Computed values

Formula & Space group & Case & Functional & Remark & Substitution energy [eV] \\
\hline
cubic SrCl$_2$ & - & point defect S$_{\mathrm{Cl}}$, on 1 of 16 sublattice sites & GGA-PBE & - & 3.4 \\
rock-salt LaP & Fm-3m & Ba substituting for La, 1 in 16 & PET-MAD-S 1.6 (machine-learned potential) & - & 1.6 \\
ReO$_3$ & P6$_3$22, hexagonal & point defect Nb$_{\mathrm{Re}}$, (0001)-oriented, in-plane biaxial strain of +1.5%, 1 of 6 sites doped & r²SCAN & - & -3.4 \\
ordered MgS$_{0.25}$Se$_{0.25}$Te$_{0.5}$ & Amm2 & point defect Br$_\text{S}$, 1/4 substitution & GGA-PBEsol & - & 1.4 \\
ZrSnS2Se2 & P3m1 & Sb substituting for Sn, 1 in 4 & DFT-LDA & doubtful: it includes the strain energy of another functional's geometry & 1.0 \\
Sn$_2$Si$_3$Ge$_5$ & Cm, monoclinic & point defect In$_{\mathrm{Si}}$ (site 2 of 3), on 1 of 9 sublattice sites & GGA-PBEsol & doubtful: it includes the strain energy of another functional's geometry & 0.1 \\
Fe$_6$PtPd & P4/mmm, tetragonal & point defect Pb$_{\mathrm{Pt}}$, on 1 of 4 sublattice sites & PET-OMat-S (machine-learned potential) & - & 2.2 \\
Hf$_5$N$_5$O$_2$ & C2/m, monoclinic & point defect Zr$_{\mathrm{Hf}}$ (next to 4 N and 2 O), on 1 of 15 sublattice sites & GGA-PBE & doubtful & 0.1 \\
TlInP$_2$ & Cm, monoclinic & point defect Cd$_{\mathrm{In}}$, -2% biaxial strain in the (11-20) plane (cubic {110}), 1 in 9 substituted & PET-OMAD-S (machine-learned potential) & - & 0.7 \\
tetragonal ZrO$_2$ & - & point defect N$_{\mathrm{O}}$, on 1 of 16 sublattice sites & GGA-PBEsol & doubtful: the cells may differ in a second way, such as a distortion that only some of them made, so their differences needn't come from the stated change & 5.4 \\
Pt$_4$S$_2$Se$_3$Te$_3$ & P3m1, trigonal & point defect Sb$_{\mathrm{Te}}$ (site 2 of 3), on 1 of 9 sublattice sites & PBE+D3(BJ) & - & -0.2 \\
tetragonal CsO$_2$ & - & point defect Ba$_{\mathrm{Cs}}$, on 1 of 8 sublattice sites & PET-OMat-S (machine-learned potential) & - & -2.5 \\
scheelite-type HfGeO$_4$ & - & point defect Ga$_{\mathrm{Ge}}$, on 1 of 4 sublattice sites & GGA-PBEsol & - & 1.6 \\
β-Si$_3$N$_4$ & P6$_3$/m, hexagonal & point defect O$_{\mathrm{N}}$ (site 2 of 2), on 1 of 16 sublattice sites & GGA-PBE & - & 1.2 \\
WMoS2Se2 & P-6m2 & Fe substituting for Mo, 1 in 4 & MACE-MPA-0+D3(BJ) (machine-learned potential) & - & 2.3 \\
Pt$_5$PdSi$_3$ & C2, monoclinic & point defect Ni$_{\mathrm{Pd}}$, on 1 of 4 sublattice sites & GGA-PBE & - & 0.4 \\